DFT results

* C3 Sn2 (No. 160): GGA-PBEsol density 6.490 g/cm³, average nearest-neighbor distance 1.938 Å, a 3.116 Å, unit cell dimension c 49.93 Å, d_avg (Sn site to first-shell neighbours) 2.106 Å
* Ag3 Ni1 (No. 221), lattice fixed to that of PtAg₃: AM05 highest spin magnetic moment among all atomic sites 0.000 μ_B
* ordered Sn₀.₅Ge₀.₅Bi₂S₄ (No. 12): DFT-LDA calculated Eg^dir 0.506 eV
* Bi2 Fe4 Ni1 (No. 140): GGA-PBE formation energy per atom 0.3 eV/atom